Calculated properties

| Compound | Space group | Case | Theory | Remark | Result | observed |
|---|---|---|---|---|---|---|
| Mg$_{3}$Pd$_{4}$In$_{2}$ | No. 164 | Sn$_{In}$ defect, 1/8 substitution | PBEsol | - | N(E) within ~0.4 eV of E$_{F}$ 0.369 states/eV per atom | - |
| FeB$_{4}$ | No. 58 | - | PBEsol | - | N(E) within ~0.2 eV of E$_{F}$ 0.370 states/eV per atom | - |
| LiAuP2 | C2/m | (010) surface, 4.8 Å film | HSEsol | - | calculated bandgap energy 1.84 eV | - |
| CaMg$_{14}$Zr | No. 123 | O$_{i}^{0}$ defect, 32-atom supercell, referenced to the pure elements | LDA | doubtful: it includes the strain energy of another functional's geometry | E$_{f}$ -5.01 eV | - |
| SrCa$_{3}$Rh | No. 166 | Cd$_{Ca}$ defect, 1/21 substitution | r2SCAN | - | unit-cell edge length a 7.976 Å; unit-cell parameter c 9.718 Å; average bond length at the dopant site (2 nearest neighbors) 2.698 Å; relative change in mean atomic volume -1.519 % | - |
| HfS$_{2}$ | No. 166 | sheet, 4 ML | r²SCAN+rVV10 | - | electron affinity (EA) 5.23 eV | - |
| ordered Cd$_{0.25}$Hg$_{0.25}$Zn$_{0.5}$S | No. 6 | Ga$_{Cd}$ defect, 1/4 substitution | r²SCAN-L | doubtful: it includes the strain energy of another functional's geometry | ΔE$_{sub}$ 0.69 eV | - |
| InGa$_{2}$Al$_{3}$P$_{6}$ | No. 156 | V$_{In}^{0}$ defect, 48-site supercell | PBEsol | doubtful | total spin moment m$_{s}$ of the cell 0.971 Bohr magnetons | - |
| Mg$_{4}$HfSnO$_{8}$ | No. 216 | V$_{O}^{0}$ defect (next to 1 Hf and 3 Mg), 28-site supercell | TASK | - | calculated width of the largest electronic gap close to E$_{F}$ 2.961 eV; calculated energy of the lowest unoccupied state relative to the highest occupied state 1.228 eV | - |
| Mg$_{2}$NbPd$_{3}$(1 1 0) slab | No. 123 | film 10.3 angstroms in thickness | SG4 | - | workfunction 4.07 eV | - |
| Ba2Ag2AsSb | P-6m2 | Te substituting for As, 1 in 4 | rMS-RPBEl | - | ΔE$_{sub}$ -0.22 eV | - |
| BaSeAs$_{2}$O$_{8}$ | No. 12 | - | r2SCAN | doubtful | orientationally averaged effective hole mass (harmonic average) 1.898 m_e | - |
| CaSnO$_{3}$ | No. 14 | Sn$_{i}^{0}$ defect, 40-site supercell | vdW-DF-cx | - | calculated width of the largest electronic gap close to E$_{F}$ 0.946 eV; calculated energy of the lowest unoccupied state relative to the highest occupied state 0.769 eV | undoped CaSnO3 (orthorhombic perovskite, Pnma): band gap = 4.4 eV |
| TiWN$_{2}$ | No. 156 | V$_{Ti}^{0}$ defect (site 2 of 2), 32-site supercell | HSE06 | - | N(E) within ~0.4 eV of E$_{F}$ 0.344 states/eV per atom | - |
| Bi$_{2}$O$_{2}$Te | No. 139 | Sb$_{Te}$ defect, 1/5 substitution | HSE06 | - | calculated energy of the lowest unoccupied state relative to the highest occupied state 0.000 eV | - |
| Cd6S5Se | P1 | Cl substituting for S (site 2 of 3), 1 in 15 | HSE06 | - | calculated width of the largest electronic gap close to E$_{F}$ 1.841 eV; calculated energy of the lowest unoccupied state relative to the highest occupied state 0.000 eV | - |
| A15 V3Pd | Pm-3n | Ru substituting for Pd, 1 in 8 | mBEEF | doubtful: it includes the strain energy of another functional's geometry | ΔE$_{sub}$ -0.78 eV | - |
| TaW$_{3}$(0 1 0) slab | No. 71 | film 4.5 angstroms in thickness | PBEsol | - | workfunction 4.67 eV | - |
| BaV$_{2}$F$_{12}$ | No. 1 | sheet, 1-layer-thick film | rVV10 | - | E$_{form}$ -3.10 eV atom⁻¹ | - |
| MoCo$_{3}$Ni$_{4}$(1 0 0) slab | No. 139 | film 8.7 angstroms in thickness | PBEsol | - | N(E) within ~0.2 eV of E$_{F}$ 1.262 states/eV per atom; spin polarisation of the electronic states near the Fermi level -38.11 %; maximum atom-resolved spin moment 1.877 Bohr magnetons | - |
| Ga$_{2}$Al$_{5}$N$_{7}$ | No. 44 | As$_{N}$ defect (site 1 of 4), 7.14% As doping | r2SCAN | - | unit-cell edge length a 3.186 Å; lattice parameter b 22.34 Å; unit-cell parameter c 4.458 Å; average bond length at the dopant site (4 nearest neighbors) 2.261 Å; relative change in mean atomic volume 5.991 % | - |
| Mg2In9Ga | P4/mmm | - | HSE06 | - | E$_{form}$ -0.02 eV atom⁻¹ | - |
| SrPdZnGa | R3m | La substituting for Sr, 1 in 8 | HSE06 | - | N(E) within ~0.4 eV of E$_{F}$ 0.359 states/eV per atom | - |
| SrMgAu$_{2}$Ge$_{2}$(11-20) slab | No. 164 | film 4.4 angstroms in thickness | PBEsol | - | workfunction 4.07 eV | - |
| ZrCoGe(0 1 0) slab | No. 62 | film 7.8 angstroms in thickness | PBEsol+DMFT | - | largest persistent d-electron local moment in the paramagnet 0.326 Bohr magnetons; maximum equal-time d-shell moment 1.472 Bohr magnetons; quasiparticle mass enhancement 1/Z 1.272 | - |
| Fe5Ni6Ge | Immm | (001) surface, 15.7 Å film | HSE06 | doubtful | spin polarisation of the electronic states near the Fermi level -26.93 % | - |
| Pd$_{3}$AuCu$_{4}$Sn$_{4}$ | No. 107 | - | OFR2 | doubtful: it includes the strain energy of another functional's geometry | E$_{mix}$ (ref. PdCuSn and AuCuSn, both P4/nmm) 4.494 meV atom⁻¹ | - |
| BaLaZn$_{2}$Si$_{2}$ | No. 164 | - | PBEsol | - | N(E) within ~0.2 eV of E$_{F}$ 0.627 states/eV per atom; arithmetic mean of the Voigt and Reuss shear moduli 44.76 GPa; Hill Young's modulus E$_{H}$ 108.9 GPa; elastic constant C$_{11}$ 141.6 GPa; elastic constant C$_{12}$ 30.91 GPa; elastic constant C$_{13}$ 34.47 GPa | - |
| HfW$_{2}$O$_{8}$ | No. 164 | sheet, 3 ML | HSE06+D3 | - | electron affinity (EA) 4.94 eV | - |
| AsSe2 | C2/m | sheet, 5 layers | HSE06+D3 | - | calculated bandgap energy 1.20 eV | - |
| CsRbPtC2 | P3m1 | - | HSE06 | - | electron effective mass 0.39 m_e | - |
| Hf$_{2}$ZrNi | No. 123 | Ti$_{Hf}$ defect, 1/16 substitution | HSE06 | - | N(E) within ~0.4 eV of E$_{F}$ 0.774 states/eV per atom | - |